Computed values

According to HSEsol, the (100) surface of In2PAs (Pca21) (7.3 Å film) has a computed smallest direct gap of 1.886 eV.

At the vdW-DF-cx level, gold incorporated on the lead sublattice (3-fold site) in red lead (P4₂/mbc, no. 135) (1 in every 12 substituted) (remark: doubtful: it includes the strain energy of another functional's geometry) shows a substitution energy of 3.09 eV.

At the vdW-DF2 level, the (001) surface plane of intermetallic ZrPdSn (Pnma, no. 62) (11.8 Å thin film) shows a work function of 4.93 eV.

At the r²SCAN+rVV10 level, Au2GaSn2 (Cmc21) shows a density of states within about 0.2 eV of the Fermi level of 0.243 states/eV per atom.

At the HSE level, the (100) surface of CsAlCl4 (Pnma) (5.8 Å film) shows a computed band gap of 6.86 eV.

According to HSE, the (11-20) surface plane of Mg₄CdTe₅ (magnesium cadmium telluride) (R3m, no. 160) (9.1 Å thin film) has an ionization energy of 6.22 eV.

According to vdW-DF3-opt1, intermetallic Ba₂Sr₃In₅Sn (P-6m2, no. 187) has a density of states within about 0.4 eV of the Fermi level of 0.461 states/eV per atom.

At the r²SCAN+rVV10 level, Ta substituting for V in Sr3V2O8 (R-3m) (1 in 4) shows a substitution energy of -0.25 eV.

At the r²SCAN level, Nb3WMo8 (Immm) shows a computed band gap of 0.00 eV.

At the TASK level, InAl₇As₇Sb (Cm, no. 8) shows a computed widest gap near the Fermi level of 2.087 eV and a computed gap between filled and empty levels of 2.087 eV.

According to LDA, the (010) surface of Co2Hf3Ge4 (C2/m) (4.0 Å film) has a work function of 4.60 eV.

At the HSE level, the (110) surface plane of intermetallic Ta₈Au (I4/mmm, no. 139) (20.4 Å thin film) shows a work function of 4.85 eV.